Simulation summary

According to PBE+U, GdAuAsSb [P4/nmm] has a largest spin moment on one atom of 6.900 μB.
At the DFT-PBEsol level, MgNiTi2O6 [R3] shows a largest spin moment on one atom of 1.492 μB.
According to DFT-PBE, CsCrP2Se7 [C2] (-0.5% uniaxial strain along [100]) has a largest spin moment on one atom of 2.842 μB, an energy relative to the unstrained cell of 0.109 meV/atom and a uniaxial stress, positive in tension of -0.210 GPa.
At the DFT-PBE level, HfTi2VO8 [Cmmm] (-0.8% biaxial strain in the (010) plane) shows a largest spin moment on one atom of 0.827 μB.
At the DFT-PBEsol level, Ni3Al2 [P4/mmm] (+0.75% biaxial strain in the (001) plane) (remark: doubtful) shows a largest spin moment on one atom of 0.160 μB.
According to DFT (r2SCAN), Rb2Ni4Zn2O7 [P42/mnm] has a largest spin moment on one atom of 1.600 μB.
At the DFT-PBEsol level, EuScMn4P4 [P2/m] (+2.4% uniaxial strain along [010], other dimensions held) shows a largest spin moment on one atom of 6.357 μB, an energy relative to the unstrained cell of 5.124 meV/atom and a uniaxial stress, positive in tension of 4.716 GPa.
According to DFT-PBE, MnSe [P63/mmc] has a largest spin moment on one atom of 3.779 μB.